PBEsol gives the neutral Li interstitial in marcasite iron ditelluride (tellurium-rich, 24 atoms/cell) a formation enthalpy of 0.28 eV.
LDA predicts that neutral antisite Si on the Ge sublattice (site 1 of 3) in Ge3Si (P-1) (germanium-rich, 32 atoms/cell) (remark: doubtful) has a formation enthalpy of -0.03 eV.
r2SCAN gives a neutral vacant O site (next to 1 Sn and 3 Zn) in a sheet of tin zinc oxide (Sn2ZnO3) (36-atom supercell, referenced to the pure elements) (remark: doubtful: it relaxed to a cell whose proportions differ from the given one's by over 8%) a formation enthalpy of 3.91 eV.
r2SCAN predicts that a neutral Te vacancy (next to 3 Cd and 1 Zn) in CdZnTe2 (P3m1) (36-atom cell, from the pure elements) (remark: doubtful) has a formation enthalpy of 2.33 eV.
TPSS predicts that a neutral F interstitial in SnGe2 (P3m1) (24-atom cell, Ge-rich) (remark: doubtful: it includes the strain energy of another functional's geometry) has a formation enthalpy of -2.10 eV.
PBE+D3(BJ) gives a neutral vacant Se site (site 3 of 4) in TiSn3S4Se4 (P3m1) (36-atom supercell, referenced to the pure elements) a formation enthalpy of 1.30 eV.
PBEsol predicts that a neutral vacant As site in K2GeAs2 (Ibam) (30-atom supercell, referenced to the pure elements) has a formation enthalpy of 1.42 eV.
PET-OMat-S (machine-learned potential) predicts that neutral antisite Te on the Ge sublattice in ScTaGe2Te2 (P4mm) (24-atom supercell, referenced to the pure elements) has a formation enthalpy of 0.70 eV.
revPBE predicts that a neutral O interstitial in GaAlO3 (Cm) (30-atom cell, from the pure elements) (remark: doubtful: it includes the strain energy of another functional's geometry) has a formation enthalpy of 2.88 eV.
LDA predicts that a neutral vacant F site in cubic rubidium calcium fluoride (40-atom supercell, referenced to the pure elements) (remark: doubtful: it includes the strain energy of another functional's geometry) has a formation enthalpy of 7.13 eV.
PET-OMat-S+D3(BJ) (machine-learned potential) gives a neutral vacant S site (site 1 of 4) in WMoS2Se2 (P3m1) (36-atom supercell, referenced to the pure elements) a formation enthalpy of 3.50 eV.
PET-OMat-S (machine-learned potential) predicts that a neutral Si vacancy in GeSiO4 (P21/c) (36-atom cell, from the pure elements) has a formation enthalpy of 13.82 eV.
SevenNet-0 (machine-learned potential) predicts that neutral antisite Si on the Ge sublattice in SiGe (Pmma) (biaxially strained by -1.2% in the (100) plane ({110} in cubic notation), cell of 32 atoms, silicon-rich conditions) has a formation enthalpy of -0.03 eV.
PBEsol gives a neutral Mg vacancy (next to 12 Cu and 4 Mg) in Mg3CdCu8 (P-4m2) (24-atom cell, from the pure elements) a formation enthalpy of 1.79 eV.
r2SCAN+rVV10 gives a neutral Se vacancy in Hf2S3Se (P3m1) (24-atom cell, from the pure elements) (remark: doubtful: it includes the strain energy of another functional's geometry) a formation enthalpy of 1.86 eV.
PW91 gives a neutral vacant Hf site (site 2 of 2) in Hf2GeSiO8 (I-4) (24-atom supercell, referenced to the pure elements) (remark: doubtful: it includes the strain energy of another functional's geometry) a formation enthalpy of 16.48 eV.
PET-OMAD-S (machine-learned potential) predicts that a neutral vacant Te site in Pb4TeSe3 (Pm-3m) (32-atom supercell, referenced to the pure elements) has a formation enthalpy of 1.53 eV.
PET-OMat-S (machine-learned potential) gives a neutral Si interstitial in Sr3CaSi8 (R32) (24-atom cell, from the pure elements) a formation enthalpy of 2.21 eV.
PBEsol predicts that a neutral vacant O site (5-fold site) in potassium tantalum oxide (K3TaO8) (I-42m) (24-atom supercell, referenced to the pure elements) has a formation enthalpy of 0.02 eV.
r2SCAN gives a neutral vacant N site in CsNC (Amm2) (36-atom supercell, referenced to the pure elements) (remark: doubtful: it includes the strain energy of another functional's geometry) a formation enthalpy of 5.15 eV.
LDA predicts that a neutral Ga-on-Se antisite (site 1 of 3) in Ga4Se3S (P3m1) (32-atom cell, from the pure elements) (remark: doubtful: it includes the strain energy of another functional's geometry) has a formation enthalpy of 2.96 eV.
r2SCAN gives a neutral vacant Mo site in MoReS2Te2 (Imm2) (24-atom supercell, referenced to the pure elements) a formation enthalpy of 2.86 eV.
PBE gives a neutral In vacancy (site 1 of 2) in In2GaP3 (P3m1) (24-atom cell, from the pure elements) (remark: doubtful: it includes the strain energy of another functional's geometry) a formation enthalpy of 3.41 eV.
PBE gives neutral antisite Fe on the Co sublattice in intermetallic Fe4Co (I4/m) (cobalt-rich, 25 atoms/cell) a formation enthalpy of 0.24 eV.
r2SCAN predicts that neutral antisite Ge on the Si sublattice in Ir4SiGe3 (R3) (32-atom supercell, referenced to the pure elements) has a formation enthalpy of 0.76 eV.
PBE gives a neutral vacant Te site (site 2 of 4) in a sheet of Bi2Sb2SeSTe4 (20-atom supercell, referenced to the pure elements) a formation enthalpy of 1.69 eV.
MACE-MPA-0 (machine-learned potential) gives a neutral H interstitial in HfSnGe2O8 (I-4) (24-atom cell, from the pure elements) a formation enthalpy of 0.18 eV.
LDA gives a neutral Sb vacancy (site 1 of 3) in BiSb3Te6 (Cm) (30-atom cell, from the pure elements) (remark: doubtful: it includes the strain energy of another functional's geometry) a formation enthalpy of 1.92 eV.
PET-MAD-S 1.6 (machine-learned potential) predicts that the neutral H interstitial in intermetallic WNb2 (P-3m1) (biaxially strained by +1% in the (0001) plane ({111} in cubic notation), cell of 27 atoms, tungsten-rich conditions) has a formation enthalpy of -0.19 eV.
PBE predicts that a neutral vacant O site (site 1 of 4) in LiGeNbO5 (Pnma) (32-atom supercell, referenced to the pure elements) has a formation enthalpy of 3.19 eV.
CHGNet 0.3.0 (machine-learned potential) predicts that a neutral native Si interstitial in Si (silicon) (R-3m) (biaxially strained by +1% in the (111) plane, supercell of 32 atoms, pure-element chemical potentials) has a formation enthalpy of 1.86 eV.
PW91 gives a neutral Si vacancy (site 5 of 8) in SnGe3Si8 (P3m1) (36-atom cell, from the pure elements) (remark: doubtful: it includes the strain energy of another functional's geometry) a formation enthalpy of 2.23 eV.